DFT results

Within rev-vdW-DF2, a 5-atom Zn cluster on graphene (unreacted with the surface) (remark: the same calculation in r2SCAN+rVV10 missed its lab check; a larger cell may hold a lower, longer shape) is found to have a relative energy of the upright or heaped isomer with respect to the flat-lying isomer of -0.29 eV.
Within RPBE at r2SCAN's lattice, C on O's site next to N on O's site in β-Ga2O3 in C2/m (charge +1, at a 3-fold site of O, C1 symmetry, local vibrational mode: the highest of 2, mainly a stretch of N-C) (remark: its lab check passed, but had no case like this) is found to have a harmonic wavenumber ν̃ of 1452 cm⁻¹.
Within r2SCAN on r2SCAN+rVV10 geometries, 2H-MoTe₂ (space group P63/mmc) with Re replacing 3.12% of the Mo atoms (4.1×10²⁰ cm⁻³) (bulk, supercell with neutral dopants, fixed undoped r2SCAN+rVV10 lattice, Wyckoff site symmetry mm2, spin-orbit coupling omitted) (remark: not checked against measurements; another form is close in energy, and other methods may prefer it) is found to have an Ω_cell × rms electron–dopant matrix element Mkk′ for k and k′ 0.89 Å⁻¹ apart at 0.05 eV from the band edge of 56 eV Å³.
Interstitial Cu (Cuᵢ) in AlSb (defects of charge +1 at 1 × 10²⁰ cm⁻³, no scattering by free electrons or holes) was studied in PBEsol (partly with r2SCAN force constants) + T-matrix and Boltzmann transport (remark: the same calculation in r2SCAN missed its lab check on dopants that give free carriers; the defect's scattering is probably a little low; rough, as an atom is too loosely held to be harmonic), where its lattice contribution to thermal conductivity at 300 K including boundary scattering with Lb = 20 nm equals 3.82 W/m-K, its lattice contribution to thermal conductivity at 300 K including boundary scattering with Lb = 100 nm equals 7.71 W/m-K and its lattice contribution to thermal conductivity at 300 K including boundary scattering with Lb = 1000 nm equals 14.7 W/m-K.
Within DFT-r2SCAN, (111) cleavage through a layer of interstitial N in Si in Fd3̄m (Γ_N = 1.95 nm⁻² (1 per 4 primitive 2D cells), cell charge q = 0, cut between atomic planes spaced by 2.36 Å, post-cleavage state with N on the geometry-optimized surface) is found to have a q_Bader(N) of -2.32 e, a vertical position of N with respect to the outermost host atom (positive outward) of -1.99 Å and a local magnetic moment on N of 0.06 μ_B.
Ti substituting for Mg (Ti(Mg)) in MgO (M_tot = 0 μ_B at q = +2, M_tot = 1 μ_B at q = +1) was studied in HISS (remark: the carrier changes its orbital on the way; such barriers missed their lab check, and real ones can be far lower), where its ΔEb for e⁻ capture (Marcus), initial charge state +2 equals 1.74 eV, its classical barrier to hole trapping by the defect in charge state +1, from configuration-coordinate curves equals 0.72 eV and its Marcus barrier height for hole trapping at the defect with charge +1 equals 0.64 eV.
Within optB88-vdW//rev-vdW-DF2, the dissociation of adsorbed WF₆ into adsorbed WF₅ and F on H-covered, Si-terminated tetragonal WSi₂(112) (7.2 H nm⁻²) (in-plane cell area 1.24 nm²) (remark: the same calculation in rev-vdW-DF2 missed its lab check on clean surfaces' barriers; the layer rearranges into a higher form than its reference, and a lower one may exist; only an estimate, as no saddle converged) is found to have an ETS − EIS, with the adsorbed reactant as initial state of 0.42 eV.
A Zr atom (bonded to 4 O at 2.08 to 2.23 Å, 1 H at 2.17 Å and 1 Ti at 3.06 Å; bonded to the added H; 2.8 Å into the orthorhombic Hf0.5Zr0.5O2 from the electrode's outer plane that the polarization points towards) at interstitial H (1.8 Å into the orthorhombic Hf0.5Zr0.5O2 from the electrode's outer plane that the polarization points towards) in a stack of TiN(111)/o-Hf₀.₅Zr₀.₅O₂/TiN(111) capacitor was studied in r2SCAN ΔSCF (remark: atoms' shifts narrowly missed their lab check; one small model of the interface; the stack's own moments are left out; a final state screened by an electron from the metal, up to 1 eV under the poorly screened one; the oxide's binding energies are probably too high), where its Zr 3d binding-energy shift from gaseous ZrF₄ (Fermi-level reference for the solid, vacuum-level reference for the gas) equals -10.08 eV.
the reaction HfH(NH2)CpCl2* → Hf(NH2)CpCl2* + H* on Hf/N-terminated HfN(100) was studied in optB88-vdW//rev-vdW-DF2 (remark: this method puts whole depositions too far uphill), where its reaction energy with each species adsorbed separately equals 0.26 eV.
An O atom (bonded to 3 In at 2.03 to 2.11 Å) in a-InGaZnO (In:Ga:Zn = 3:1:1) (quenched structure 8, no defects) was studied in r2SCAN with semicore states (remark: such values missed their lab check; a learned potential made the glass), where its ¹⁷O C_Q equals 5.23 MHz.
Within optB86b-vdW, a SnSSe/ZrSe₂ van der Waals bilayer in AbC AbC stacking, upper SnSSe layer with Se facing ZrSe₂, S facing vacuum and Sn in between (site order bottom to top, uppercase = anion, coherently strained layers) (remark: not checked against measurements) is found to have a vacuum-aligned VBM (upper-side vacuum) of -6.035 eV and an E_CBM − E_vac (top side) of -5.748 eV.
An O atom (bonded to H and C; donating an H bond to F) of intact adsorbed CF3COOH on fluorinated monoclinic HfO2(-111), with 18.3 F per nm² (coverage 0.76 per nm²) was studied in HSE06 ΔSCF on r2SCAN+rVV10 geometries (remark: its lab check passed, but had no case like this; the surface is metastable, as it has a lower form; a bond of the surface opens), where its EB(O 1s) (adsorbate-free surface E_vac = 0, calibrated to one experimental line) equals 541.10 eV and its ΔBE(O 1s) vs. the substrate peak equals 3.16 eV.
Within DFT-HSE06, the N-Al pair (Nᵢ–Al(Ga)) in GaN (lowest-energy configuration for each charge state) (remark: not checked against measurements) is found to have a relaxation volume of the defect with charge +1, electron chemical potential at the VBM of 10.9 Å3, a defect relaxation volume in charge state +1 at EF = E_CBM of 17.0 Å3, a linear strain dependence of the formation energy under in-plane biaxial tension on (001), defect charge +1, Fermi level pinned at the valence band edge of -236 meV/%, a dE_f/dε for uniaxial stress ∥ [100] (ε > 0 in tension, q = +1, EF = E_VBM, min. over orientations) of -101 meV/% and a formation energy change per unit tensile strain under [100] uniaxial stress, highest value over orientations, q = +1, EF at the valence band maximum of -39 meV/%.
an O vacancy with added 2 F near the interface of Si4O5N2 on Si(001) (0.6 Å into the Si from interface 2) was studied in DFT-HSE06 (remark: one site in one model; shallow levels aren't counted), where its thermodynamically stable charge state across the entire band gap of Si equals 0.00 e.
Interstitial Cr (Crᵢ) in BN in F4̄3m (neutral defects, 1 × 10²⁰ cm⁻³, 300 K, RTA) was studied in PBEsol (partly with r2SCAN force constants) + T-matrix and Boltzmann transport (remark: the same calculation in r2SCAN missed its lab check; may not be converged in the phonon mesh; from a small supercell, whose images affect the defect strongly; rough, as a distortion around the defect is nearly unstable), where its 50% accumulation frequency of the lattice thermal conductivity equals 12 THz and its mean free path below which phonons carry 50% of the heat equals 39 nm.
the reaction Ru(cymene)(chd)* → Ru(cymene)* + chd* on Ru(10-15) precovered with 11.8 H per nm² (1.69 nm² cell, chd: 1,3-cyclohexadiene, cymene: p-cymene) was studied in harmonic transition-state theory on optB88-vdW//rev-vdW-DF2 (remark: the same calculation in rev-vdW-DF2 missed its lab check on clean surfaces' barriers; an adsorbate's ring lies on the surface, and has nearly left its metal; an adsorbed state may be short-lived; it may split as it lands; the barrier may be far too high, as the path may not begin at the reactant's lowest pose; may be too fast, as any rise to the separated fragments isn't counted), where its log10 kf(200 °C) in s⁻¹ equals 10.4, its log10 kf(300 °C) in s⁻¹ equals 10.9 and its log10 kf(400 °C) in s⁻¹ equals 11.3.
Within r2SCAN on r2SCAN+rVV10 geometries, the reaction Sn-O + HBr → Sn-Br + H-O of one molecule with one Sn-O bond in vitreous SnO₂ (attack on Sn bonded to 6 O, cleaving one typical 2.17 Å bond to O that links 3 Sn, at 101° and 106° to that bond) (remark: the same calculation in r2SCAN+rVV10 missed its lab check on reaction energies; a learned potential made the glass; other bonds change too; the search is unsure in glasses with a metal; the molecule falls apart with no barrier) is found to have a ΔEr with respect to the isolated gas molecule and the empty glass host (exothermic if < 0) of 1.86 eV.
A S-vacancy complex (V(Ge)–S(Ge)) in Ge (M_tot = 1 μ_B at q = -1, M_tot = 0 μ_B at q = -2) was studied in HISS (remark: such values missed their lab check), where its PL band width W(0 K) for electron capture by the -1 state equals 0.11 eV and its photoluminescence linewidth at 0 K for recombination of a valence-band hole with the defect in charge state -2 equals 0.06 eV.
Within DFT-r2SCAN, an O atom (bonded to 1 In and 2 Zn; 2.84 Å from the defect) at interstitial H (charge -1; as H on metal; nearest metals Zn at 1.6 Å, Zn at 2.4 Å, Zn at 2.4 Å, Zn at 2.7 Å and Zn at 3.2 Å) in In-Zn-O in the amorphous phase (In:Zn at. ratio 1:3) (remark: not checked against measurements; a learned potential made the glass; usually not the lowest form at this charge; includes a lasting rearrangement of the glass; without the cell's charged background, about 0.2 eV higher per unit of positive charge; with the core hole its sign may differ) is found to have an O 1s binding energy shift without final-state effects, relative to the O average in the defect-free film of -0.81 eV and a ΔEB(O 1s, initial state) with respect to the same site in the defect-free cell of -0.08 eV.
Within HSE06 on r2SCAN geometries, an O atom (bonded to 2 In, 1 Ga and 1 Zn; 3.06 Å from the defect) at an O vacancy holding one H (charge -1; as H on metal; the missing O was bonded to 1 In, 2 Ga and 1 Zn; nearest metals Ga at 1.8 Å, Ga at 2.2 Å, In at 2.5 Å, Ga at 3.0 Å and Zn at 3.2 Å) in a-InGaZnO (In:Ga:Zn = 3:2:1) (remark: such values missed their lab check; a learned potential made the glass; it may ionize in a larger cell; metals trap two of the electrons, and in HSE06 such forms are almost never as stable as charge +1; includes a lasting rearrangement of the glass) is found to have a ¹⁷O C_Q of 3.18 MHz.
Within harmonic transition-state theory on RPBE//rev-vdW-DF2, the reaction Al(CH3)2Cl* → Al(CH3)2* + Cl* on Al-terminated θ-CuAl2(001) precovered with 8.2 Cl per nm² (1.46 nm² cell) (remark: the surface itself rearranges; the layer rearranges into a higher form than its reference, and a lower one may exist; only an estimate, as no saddle converged; may be too fast, as any rise to the separated fragments isn't counted; the reactant is unbound in this method, so this means little) is found to have a log10 kf(200 °C) in s⁻¹ of -17.7, a log10 kf(300 °C) in s⁻¹ of -12.9 and a log10 kf(400 °C) in s⁻¹ of -9.4.
Ru substituting for Ga (Ru(Ga)) in luzonite Ga₀.₇₅Al₀.₂₅As (ordered alloy) was studied in DD-RSH-CAM, where its q_max (stable charge states) equals 1 e and its lowest stable defect charge state equals -2 e.
Within PBEsol ΔSCF on r2SCAN+rVV10 geometries, an O atom (bonded to S) of intact adsorbed MeSO3H on pristine Co(0001) (surface coverage 1.19 nm⁻²) (remark: not checked against measurements; at best metastable, as a reacted form is lower) is found to have a core-level O 1s binding-energy shift (relative to O bonded to S in gaseous MeSO3H, after adding the adsorbate-free surface's work function) of -1.17 eV.
Ni₂Al₃ in P3̄m1 (D5₁₃ lattice, sheared in [1̄21̄0] on (0001) with the cell free to relax all other stresses) was studied in DFT-r2SCAN (remark: not checked against measurements; the indices depend on the axes' setting, which may be turned 180° about c from the usual one), where its engineering shear strain γ at the ideal shear strength equals 19.2 %.